Crystal & Case & Theory & Remark & Result \\
\hline
tetragonal P42/nmc phase of Hf$_{0.5}$Zr$_{0.5}$O$_2$ with Mo substituting on 12.5% of the cation sublattice, charge-balanced by vacancies on 6.25% of the cation sites & 0 GPa, Zr$_{14}$Hf$_{12}$Mo$_4$O$_{64}$ quasirandom supercell, single configuration & r2SCAN+rVV10 & the tetragonal cell is distorted, and is tetragonal only on average & effective CN of Mo 4.8; d$_{mean}$(Mo), bond length 1.849 Å; effective CN of Hf 6.6; d$_{mean}$(Hf), bond length 2.130 Å; effective CN of Zr 6.3; d$_{mean}$(Zr), bond length 2.134 Å \\
Mo:ZrO$_2$, monoclinic P21/c, with Mo on 6.25% and compensating vacancies on 3.12% of the cation sites & 0 GPa, Zr$_{29}$Mo$_2$O$_{64}$ quasirandom supercell, single configuration & r2SCAN+rVV10 & - & effective CN of Mo 4.9; d$_{mean}$(Mo), bond length 1.895 Å; effective CN of Zr 6.7; d$_{mean}$(Zr), bond length 2.139 Å; effective CN of O 3.3; d$_{mean}$(O), bond length 2.118 Å \\